Computed values

[HSE06+rVV10 on r2SCAN+rVV10 geometries] one Ag atom on free-standing monolayer 1T-HfSe2 with one Se vacancy in the upper face (remark: the same calculation in r2SCAN+rVV10 missed its lab check): binding energy (at its deepest site, against the free atom, positive if bound) = 3.14 eV, energy relative to the free atom (at the transition state for passing through) = -0.65 eV, energy relative to an adatom on the pristine sheet (at its deepest site) = -1.72 eV, energy relative to an adatom on the pristine sheet (at the transition state for passing through) = 0.77 eV
[HSE06 hybrid DFT] monoclinic HfO2 in P21/c, Ti on Hf's site, charge -2, spin 1, about C1 symmetry: net spin on all the Hf atoms = 0.11 electrons, net spin on all the O atoms = 0.27 electrons, net spin on all the Ti atoms = 1.62 electrons